| Compound | Symmetry | Case | Functional | Remark | Result |
|---|---|---|---|---|---|
| Mo | Im-3m | H trapped at a vacancy, H next to 5 Mo, including the vacancy's formation, H taken from H2 gas | DFT (r2SCAN) | not checked against measurements | solution energy without ZPE correction 2.66 eV; ZPE-corrected solution energy 2.65 eV |
| bare W(110) | - | tricarbonyl(trimethylenemethane)ruthenium adsorbed on a full inhibitor layer of aniline (bound by aniline → C6H6N* + ½ H2; 2.0 per nm²), 1.48 nm² cell | transition-state theory on r²SCAN+rVV10 | not checked against measurements; the adsorbed molecule has taken so much charge that it has all but reacted; with estimated vibrations | Ea(molecular desorption, 250 °C) in the Arrhenius rate law 5.20 eV; log10 A (s⁻¹), molecular desorption, 250 °C 20.3; log10 k_des (k_des in s⁻¹) for desorption of the intact molecule at 150 °C -41.6; log10 k_des (k_des in s⁻¹) for desorption of the intact molecule at 250 °C -29.8; log10 k_des (k_des in s⁻¹) for desorption of the intact molecule at 350 °C -21.7 |